HSE predicts that N substituting for O (site 2 of 3) in SrVP2O8 (C2/m) (1 in 24) (remark: doubtful: it includes the strain energy of another functional's geometry) has a substitutional energy of 6.17 eV.